Q: What does PET-MAD-S 1.6 (machine-learned potential) give for monoclinic Cu2ZnGeSe3Te (Cm, monoclinic)?
A: The modulus of rigidity (Hill average) is 26.04 GPa, the Hill Young's modulus EH is 68.23 GPa, the max. Γ phonon freq. (computed cell) is 242.0 cm-1, the isotropic Poisson ratio (VRH) is 0.310, the isotropic aggregate VP is 4.090 km s⁻¹ and the transverse sound velocity vt of the polycrystalline aggregate is 2.146 km s⁻¹.

Task: estimate the r²SCAN result for LT-ZrMo2O8 (+1.6% biaxial strain in the (001) plane) (remark: without LO-TO splitting).
Answer: highest Γ-point phonon frequency 1014 cm-1

Q: What does PET-MAD-S 1.6 (machine-learned potential) give for tetragonal VNbWC3 (I4mm, tetragonal) (+0.5% uniaxial strain along [100])?
A: The average volume per atom is 10.3 A^3/atom.

Task: estimate the HSE result for triclinic ordered Zn0.5Cd0.5SnP1.5As0.5 (P1, triclinic).
Answer: calculated minimum direct band gap 1.158 eV

Task: estimate the HSE result for In2GaAlP4 (Pm) (-1% uniaxial strain along [010]) (remark: without LO-TO splitting).
Answer: highest Γ-point phonon frequency 425 cm-1

Q: What does r²SCAN give for orthorhombic B2NP (Pmc21, orthorhombic) (-3.6% biaxial strain in the (100) plane)?
A: The lattice constant a is 2.917 Å, the lattice constant b is 4.849 Å, the lattice parameter c is 4.611 Å, the crystal density is 3.391 g cm⁻³, the ⟨dNN⟩ is 1.668 Å and the d_min(B–first shell) is 1.561 Å.

Q: What does r²SCAN give for tetragonal Hf5Ni3 (P4/mmm, tetragonal)?
A: The average volume per atom is 17.4 A^3/atom.

Q: What does GGA-PBEsol give for AgZnPO4 (I-4) (remark: doubtful)?
A: The orientationally averaged effective hole mass (harmonic average) is 3.980 m_0.